- the reaction MoO2(C2H5)Br* → MoO2Br* + C2H5* on Mo(110): optB88-vdW//rev-vdW-DF2 (remark: this method puts whole depositions too far uphill) reaction energy (each species adsorbed separately) -0.22 eV
- α-cristobalite SiO2(101) with 4.9 single silanols per nm², reaction O-Co(C5H5)* + H2O → O-Co(OH)* + CpH (co-reactant's ligand exchange; following O-H* + CoCp2 → O-Co(C5H5)* + CpH; the grafted Co is bonded to one O and one OH of the surface), 1.63 nm² cell: rev-vdW-DF2//r2SCAN+rVV10 (remark: not checked against measurements; the reference surface isn't in its lowest form; the reference surface relaxed to a lower form) reaction energy (from the separated reactants to the separated products) 0.82 eV, reaction energy (from the separated reactants to the separated products, at the best site found) 0.61 eV, reaction energy (from the separated reactants to the adsorbed products, before desorption) -0.06 eV, desorption energy of the gaseous product 0.88 eV
- clean (10-10) surface of ruthenium, reaction BuSH → C4H9S* + H* (by C-H scission; BuSH = butanethiol), cell footprint 0.92 nm²: RPBE//r2SCAN+rVV10 (remark: not checked against measurements; its electronic state is in doubt; r2SCAN+rVV10's magnetism here may be an artefact) reaction energy (from the separated reactants to the adsorbed products) -0.52 eV
- WF6_ads + BH2_ads → WF5_ads + BH2F_ads over W(110): r2SCAN+rVV10//rev-vdW-DF2 (remark: this method puts whole depositions too far uphill; an adsorbed state has a lower form, perhaps behind a barrier) reaction energy (each species adsorbed separately) -1.80 eV
- the reaction NH2* → NH* + H* on Rh(111): rev-vdW-DF2 (remark: not checked against measurements) reaction energy (each species adsorbed separately) -0.28 eV
- HCO* dissociation to CO* + H* on Si-terminated PtSi(011) (cell axes ordered b < a < c): r2SCAN+rVV10//rev-vdW-DF2 (remark: not checked against measurements) reaction energy (each species adsorbed separately) -0.04 eV
- (0001) surface of β-Si3N4 covered with NH2 (6.0 nm⁻²) and NH (6.0 nm⁻²), reaction N-SiH3* + N → N-SiH2* + NH (hydrogen abstraction by a radical; following N-H* + SiH3(NiPr2) → N-SiH3* + HNiPr2; the grafted Si is bonded to one NH of the surface), calculated in a cell of 1.50 square nanometers: RPBE//r2SCAN+rVV10 (remark: not checked against measurements) reaction energy (from the separated reactants to the separated products) 0.00 eV, reaction energy (from the separated reactants to the adsorbed products, before desorption) -0.02 eV, desorption energy of the gaseous product 0.02 eV
- amorphous HfO2 with 6.7 OH per nm², reaction O-H* + Hf(MeCp)2Me(OMe) → O-Hf(MeCp)2(OMe)* + CH4 (Hf(MeCp)2Me(OMe) = methoxo(methyl)bis(methylcyclopentadienyl)hafnium) at a full inhibitor layer of acetylacetone (enol) (bound by Hacac + OH* → C5H7O2* + H2O; 3.3 per nm²), 1.19 nm² cell: rev-vdW-DF2//r2SCAN+rVV10 (remark: not checked against measurements; a surface atom is drawn up, over an unknown barrier; one patch of a glass that a learned potential made; the separated products may be too high) reaction energy (from the separated reactants to the separated products) 0.17 eV
- decomposition of surface-bound NH2NH to surface-bound NHNH and H on Ir(111) with 13.6 coadsorbed F atoms per nm², 1.03 nm² of surface per periodic cell: rev-vdW-DF2 (remark: not checked against measurements) reaction energy (each species adsorbed separately) 0.30 eV
- the reaction C2H5* → CH3* + CH2* on Si-terminated TaSi2(10-12): RPBE//rev-vdW-DF2 (remark: not checked against measurements; the surface itself rearranges) reaction energy (each species adsorbed separately) 0.15 eV